Calculated properties

CoFe(010) in Imma, 4.0-Å-thick slab / DFT (PBEsol) / mean nearest-neighbour (NN) spacing: 2.327 Å / extent of the slab's atomic coordinates along the surface normal: 2.060 Å / closest atom–atom distance: 2.327 Å
ordered Hf0.5Ti0.5(010) in Cm, 4.6-Å-thick slab / DFT (PBEsol) / mean nearest-neighbour (NN) spacing: 2.768 Å / extent of the slab's atomic coordinates along the surface normal: 2.955 Å / closest atom–atom distance: 2.654 Å